Calculations on cubic HfAuGa [F-43m, No. 216] with PBE0 yield a formation energy of -0.56 eV/atom.
Calculations on rhombohedral CsNbWN4 [R-3m, No. 166] with r²SCAN+rVV10 yield a shear modulus of 23 GPa and a Young's modulus of 59 GPa.
Calculations on tetragonal ScTi3C3N [P4/nmm, No. 129] with DFT (r2SCAN) yield a volume of 10.4 Å³/atom.
With DFT (r2SCAN), we obtain for triclinic Ni16Si8C [P-1, No. 2] (spin polarisation off) a volume of 10.6 Å³/atom.
Calculations on the (010) surface of C4N4S3 [Pbcn] with r²SCAN+rVV10 yield a surface energy of 0.19 J/m2.
Calculations on tetragonal CsHf2OTe2 [P4/mmm, No. 123] with r²SCAN+rVV10 yield a shear modulus of 31 GPa and a Young's modulus of 77 GPa.
With DFT (r2SCAN), we obtain for monoclinic Ba2SrAs2S6 [Cc, No. 9] a density-of-states mass of the electrons of 6.01 mₑ, a density-of-states mass of the holes of 6.34 mₑ, an electrons' least distance to the next band, among the states near their edge of 0.00 eV, an electron mass in the lightest direction of 2.02 mₑ, an electron mass in the heaviest direction of 2.92 mₑ and a distance from the electrons' edge to the other spin's of 0.00 eV.
Calculations on trigonal MgGe2S2 [P-3m1, No. 164] with DFT (r2SCAN) yield a density of 3.61 g/cm³, an energy above competing phases of 22 meV/atom and a cohesive energy of 3.87 eV/atom.
Calculations on NaAlSe2 [I4/mcm] with r²SCAN+rVV10 yield a shear modulus of 16 GPa and a Young's modulus of 41 GPa.
With DFT (r2SCAN), we obtain for Ni2RuAl2Te [P4/nmm] a density of 6.79 g/cm³, an energy above competing phases of 111 meV/atom, a cohesive energy of 4.67 eV/atom and a states at Fermi level of 0.57 per eV per atom.
With DFT (r2SCAN), we obtain for orthorhombic Na6Sr4TaSbO12 [F222, No. 22] a formation energy of -2.43 eV/atom.
Calculations on tetragonal Pb2ZrTiO6 [P4mm, No. 99] with hybrid DFT (HSE06) yield a calculated least direct gap of 3.94 eV.
With DFT (r2SCAN), we obtain for the rhombohedral Pd3Se8 (10-11) surface [R-3, No. 148] a surface energy of 0.27 J/m2.
Calculations on rhombohedral SrMgSbCl [R-3m, No. 166] (carriers: holes) with HSE06 without spin-orbit coupling, at 300 K yield a density-of-states mass of the holes in HSE06 without spin-orbit coupling of 2.56 mₑ.
With derived from the study of a defect (r²SCAN, against HSE06's band edges), and from the study of self-trapping (r²SCAN, with the carrier's self-interaction removed), we obtain for monoclinic TiSi5O12 [C2, No. 5] a cost of replacing a hole by a proton of -1.74 eV.
With r²SCAN+rVV10, we obtain for LiCa4B3N6 [Im-3m] a magnetic moment of 0.00 μB/atom.
With DFT (r2SCAN), we obtain for orthorhombic Cu24Al7Sb [Imm2, No. 44] a density of 7.72 g/cm³, an energy above competing phases of 21 meV/atom, a cohesive energy of 3.94 eV/atom and a states at Fermi level of 0.30 per eV per atom.
Calculations on the (120) surface of CeP2O7 [P212121] with learned potential, on a structure that it relaxed and DFT didn't yield an adsorption energy of H2O by a learned potential, on a structure that it relaxed and DFT didn't of -2.24 eV, an adsorption energy of NH3 by a learned potential, on a structure that it relaxed and DFT didn't of -2.18 eV and an adsorption energy of H2O less that of NH3 by a learned potential, on a structure that it relaxed and DFT didn't of -0.06 eV.
Calculations on trigonal KSc20As16Te8 [P-3m1, No. 164] with DFT (r2SCAN) yield a bulk modulus of 31 GPa.
Calculations on the neutral point defect v_In in tetragonal AgIn2AlSb2Te2 [P-4m2, No. 115] (In-rich regime) with r²SCAN+rVV10 yield a formation energy of 2.26 eV.
Calculations on hexagonal Cr5N6 [P63/mcm, No. 193] with DFT (r2SCAN) yield a largest atomic moment of 2.24 μB, a magnetisation of 0.00 T and a lead of parallel spins over the best other order of -78 meV per magnetic atom.
Calculations on tetragonal Zn5In4Ga4S17 [I-4, No. 82] with r²SCAN+rVV10 yield a volume of 22.0 Å³/atom.
Calculations on tetragonal LiMg2GaTe4 [I-42m, No. 121] with r²SCAN+rVV10 yield a bulk modulus of 34 GPa.
Calculations on the hexagonal PaNi5 (11-20) surface [P6/mmm, No. 191] with DFT (r2SCAN) yield a work function of 4.30 eV.
With r²SCAN+rVV10, we obtain for ThZnAsN [R-3m] a density of 8.46 g/cm³, an energy above competing phases of 8 meV/atom and a cohesive energy of 5.31 eV/atom.
Calculations on orthorhombic Sr3SnSe4 [Cmmm, No. 65] with r²SCAN+rVV10 yield a density of 4.86 g/cm³, an energy above competing phases of 36 meV/atom and a cohesive energy of 4.37 eV/atom.
Calculations on cubic MoNi20Zn2B6 [Fm-3m, No. 225] with DFT (r2SCAN) yield a shear modulus of 94 GPa and a Young's modulus of 249 GPa.
With DFT (r2SCAN), we obtain for triclinic Bi3VMoSiO12 [P1, No. 1] a volume of 13.4 Å³/atom.
With DFT (r2SCAN), we obtain for the (11-1) surface of Ca7Mg16GeF48 [C2] a surface energy of 0.70 J/m2.
With DFT (r2SCAN), we obtain for the (0001) surface of Zr7O2N6 [P63/mmc] a work function of 4.49 eV.
With DFT (r2SCAN), we obtain for monoclinic Y3NiTe2 [C2/m, No. 12] a volume of 27.2 Å³/atom.
With DFT (r2SCAN), we obtain for tetragonal Sc4TeS4 [I4/m, No. 87] a density of 3.81 g/cm³, an energy above competing phases of 47 meV/atom, a cohesive energy of 5.38 eV/atom and a states at Fermi level of 0.34 per eV per atom.